Q: What does r2SCAN shifted to the HSE06 gap give for AuH$_3$Rb$_2$ (C2/c)?
A: The n$_∞$ is 1.92, the ε$_{inf}$ is 3.68, the real part of the complex refractive index at 589 nm is 2.10, the long-wavelength birefringence is 0.194, the 589 nm birefringence is 0.361 and the lowest photon energy with direct absorption coefficient α$_{dir}$ ≥ 1 μm⁻¹ is 1.99 eV.

Task: estimate the r2SCAN+rVV10 result for Ca$_4$CuRhZn$_2$ (P$\bar{6}$m2).
Answer: Ca-3d N(E$_F$) per eV per Ca atom 0.52, Rh-4d N(E$_F$) per eV per Rh atom 0.37, Cu-3d N(E$_F$) per eV per Cu atom 0.073 and Zn-3d N(E$_F$) per eV per Zn atom 0.010